1. Mn$_{6}$AlGe (P$\bar{6}$m2, #187): hybrid DFT (HSE06) (remark: not the ground state) calculated band-gap energy 0.0 eV
2. IrCu$_{3}$Al$_{6}$ (P3m1, #156): WC (remark: doubtful: it includes the strain energy of another functional's geometry) ΔH$_{f}$ -0.4 eV/atom
3. Sc$_{2}$CrIr$_{9}$ (P4/mmm, #123): DFT (r2SCAN) density of states within about 0.4 eV of the Fermi energy 0.814 states/eV per atom, spin polarisation of the electronic states near the Fermi level 3.81 %, maximum site-projected spin moment 2.237 Bohr magnetons
4. Mn$_{3}$Sn (Pm$\bar{3}$m, #221): DFT (r2SCAN) (remark: not the ground state) volumetric mass density 7.057 g/cm^3, average nearest-neighbour interatomic distance 2.868 Å, lattice parameter a 4.056 Å, average distance from the Sn site to its 12 nearest neighbors 2.868 Å
5. δ-Pd2Al3 (P-3m1), +2% uniaxial strain along [1-100], other dimensions held: DFT (r2SCAN) density of states within about 0.2 eV of the Fermi energy 0.217 states/eV per atom, strain energy 4.471 meV/atom, axial stress under uniaxial loading (tensile positive) 4.400 GPa
6. HfGa$_{12}$ (Fm$\bar{3}$m, #225): DFT (PBEsol) density of states within about 0.4 eV of the Fermi energy 0.407 states/eV per atom
7. MoNiAg$_{2}$Al$_{6}$ (Amm2, #38): PET-MAD-S 1.6 (machine-learned potential) mean atomic volume 15 Å^3/atom
8. CuZnS2 (P3m1): SevenNet-l3i5 (machine-learned potential) single-crystal elastic constant C44 16.54 GPa, isotropic Poisson ratio (VRH) 0.385, polycrystalline longitudinal sound velocity 4.909 km s⁻¹, transverse elastic wave velocity in the polycrystal 2.126 km s⁻¹, Debye temperature Θ$_{D}$ from the average sound velocity 268.0 K